Simulation summary

According to PBEsol on HSE06 geometries, the point defect B_C in 3C-silicon carbide in F-43m (3C polytype, charge 0, spin 1/2, about C1 symmetry, nucleus: C with 4 Si at 1.88 to 1.91 Å, 3.04 Å from the atom with the most spin) has a ¹³C isotropic hyperfine parameter a_iso of 7.15 MHz, a ¹³C anisotropic hyperfine parameter b (A∥ = a + 2b) of 5.47 MHz and a spin density integrated over the atom's Voronoi cell of 0.051 electrons.
At the PBEsol on HSE06 geometries level, Al on C's site in C in Fd-3m (charge 0, spin 1/2, about C3v symmetry, nucleus: C with 4 C at 1.53 to 1.54 Å, 3.72 Å from the atom with the most spin, mean of 3 alike) shows a ¹³C isotropic hyperfine parameter a_iso of 2.57 MHz, a ¹³C anisotropic hyperfine parameter b (A∥ = a + 2b) of 1.42 MHz and a spin density integrated over the atom's Voronoi cell of 0.009 electrons.